DFT results

SnPtY (Pnma, orthorhombic), DFT-r2SCAN optimised structure, b$_{0}$ < a$_{0}$ < c$_{0}$; r2SCAN + Boltzmann transport with a constant mean free path (remark: not checked against measurements); transverse orbital magnetoresistance Δρ/ρ (averaged over three axes, with field times mean free path at 100 T nm): 2.4 %; transverse orbital magnetoresistance Δρ/ρ (averaged over three axes, with field times mean free path at 1000 T nm): 53 %; longitudinal orbital magnetoresistance Δρ/ρ (averaged over three axes, with field times mean free path at 100 T nm): 1.4 %; longitudinal orbital magnetoresistance Δρ/ρ (averaged over three axes, with field times mean free path at 1000 T nm): 27 %